r2SCAN predicts that scheelite-type TcKO4 (at a pressure of 12 GPa) has a lowest optical phonon at the zone centre (negative if imaginary) of 85.74 cm⁻¹. PET-OMat-S (machine-learned potential) gives CuAu-ordered GaInSb2 (uniaxially strained by +1.6% along [100], zero transverse strain) a lowest optical phonon at the zone centre (negative if imaginary) of 41.08 cm⁻¹.